L12 AlCu3 (space group Pm-3m); DFT-PBE; N(E) within ~0.2 eV of EF 0.303 states/eV per atom; avg. Fermi velocity vF 10.52 10⁵ m/s
HfTiC(010) surface (space group Cmmm, orthorhombic), d_slab = 7.6 Å; DFT-PBEsol; N(E) within ~0.2 eV of EF 0.895 states/eV per atom
tantalum metal, slab cut parallel to the (111) plane, approximately 10 Å thick; LDA (VWN); N(E) within ~0.2 eV of EF 1.162 states/eV per atom
ordered Si₀.₅Sn₀.₂₅Ge₀.₂₅(110) surface (space group P4/mmm, tetragonal), d_slab = 5.4 Å; DFT-r2SCAN (remark: doubtful); N(E) within ~0.2 eV of EF 0.341 states/eV per atom
L12-ordered Au₃Cu(111) surface, d_slab = 6.9 Å; PW91; N(E) within ~0.2 eV of EF 0.428 states/eV per atom
L10 MnGa(110) surface (space group P4/mmm, tetragonal), d_slab = 7.6 Å; DFT (LDA); N(E) within ~0.2 eV of EF 0.823 states/eV per atom; spin polarization near the Fermi level -23.58 %; maximum local spin moment 3.381 μB
ThRh₂Si₂(100) surface (space group I4/mmm, tetragonal), d_slab = 8.1 Å; DFT-PBEsol (remark: doubtful); N(E) within ~0.2 eV of EF 0.501 states/eV per atom
MnFeCo (space group Fmm2, orthorhombic); PW91; N(E) within ~0.2 eV of EF 1.539 states/eV per atom; avg. Fermi velocity vF 2.431 10⁵ m/s; spin polarization near the Fermi level 8.29 %; maximum local spin moment 2.200 μB